Simulation summary

Calculations on ZrSeS (P3m1) with r2SCAN+rVV10 yield a volume per atom of 24 Å3/atom.
Calculations on MnY2Te7 (No. 65) with r2SCAN+rVV10 yield a volume per atom of 29 Å3/atom.
Calculations on Al3GaAs4 (No. 121) with r²SCAN yield a heat of formation of -0.6 eV/atom.
Calculations on Fe3Ag3Au2 (P4/mmm) with r²SCAN yield a modulus of elasticity in shear of 33 GPa and a modulus of elasticity of 91 GPa.
Calculations on the (104) surface of BeSb2 (P41212) with r²SCAN yield a surface energy σ of 0.6 J m-2.
With G0W0 from r2SCAN (with r2SCAN's spin-orbit coupling added), we obtain for Rb2Pt (Fm-3m) a calculated spin-orbit-corrected G0W0 minimum direct gap of 2.51 eV and a calculated difference between the direct and fundamental band gaps (G0W0+SOC) of 0.07 eV.
With r²SCAN, we obtain for kesterite ZnCu2GeSe4 a heat of formation of -0.4 eV/atom.
Calculations on W3Mg3Si4O10S6F2 (No. 1) with r2SCAN+rVV10 yield a calculated bandgap of 2.1 eV.
With HSE06, we obtain for MgCdSn2O6 (R3) a calculated bandgap of 3.5 eV.
Calculations on BiLa4O4I (No. 65) with r²SCAN yield a net spin moment of 0.0 μB per atom.
Calculations on TaScB4 (No. 191) with r²SCAN yield a heat of formation of -0.9 eV/atom.
Calculations on Ga2ZnLi4 (No. 63) with r²SCAN yield a percentage of the positive CTE contribution offset by negative-Grüneisen modes at 300 K (r2SCAN) of 0.00 %, a mean linear thermal expansion coefficient at 300 K within the full quasi-harmonic approximation (r2SCAN) of 34.2 ppm/K and an E·⟨α_L⟩² (⟨α_L⟩ from r2SCAN at T = 300 K) of 69.9 J/(m³ K²).
With r2SCAN+rVV10, we obtain for the (110) surface of chalcopyrite CdSiAs2 (I-42d) an ionization potential (IP) of 5.5 eV.
With Boltzmann equation in r2SCAN, we obtain for AlBe3AgO5 (No. 164) (temperature: 300) a r2SCAN BTE lattice thermal conductivity at 300 K, averaged over x, y and z of 62.87 W m⁻¹ K⁻¹, a κ_lat along the lowest-conductivity axis (T = 300 K, r²SCAN) of 15.46 W m⁻¹ K⁻¹, a κ_ph anisotropy (most conductive over least conductive direction) at T = 300 K in r2SCAN of 5.6, a mode-averaged phonon linewidth normalized by frequency at 300 K with the r2SCAN meta-GGA of 0.5 % and an off-diagonal fraction κ_OD/κ_L at 300 K (BTE, r2SCAN) of 0.72 %.
Calculations on Nb5C4N (No. 12) with r²SCAN yield a lowest principal value of ρ_e-ph at 300 K from the r2SCAN functional of 36.68 micro-ohm cm, a r2SCAN electrical resistivity anisotropy ratio (max/min) of 1.43, a ρ_ph(77 K) from Ziman's formula with r2SCAN of 5.75 micro-ohm cm, a phonon-limited temperature coefficient of resistivity α (r2SCAN, 300 K) of 0.393 % per K, a Drude mean free time of electrons at 300 K from the r2SCAN functional of 3.3 fs and a r2SCAN plasma frequency of 5.97 eV.
With Boltzmann equation in PET-MAD, on a structure that the potential relaxed and DFT didn't, we obtain for Cs8Pb7GeO12 (R3) (temperature: 300) a mean lattice thermal conductivity κ_L at 300 K (BTE, machine learning potential) of 0.72 W m⁻¹ K⁻¹, a lattice thermal conductivity along the most conductive direction at 300 K from the Boltzmann transport equation with a machine-learned potential of 0.73 W m⁻¹ K⁻¹, a MLIP-BTE phonon thermal conductivity at 300 K, minimised over all directions of 0.72 W m⁻¹ K⁻¹, a max/min LTC anisotropy at 300 K (MLIP-BTE) of 1.01, a κ_L,avg (300 K, isotopically pure, BTE, MLIP) of 0.72 W m⁻¹ K⁻¹ and an average fractional linewidth Γ/ω at T = 300 K from the phonon BTE with an ML potential of 6.14 %.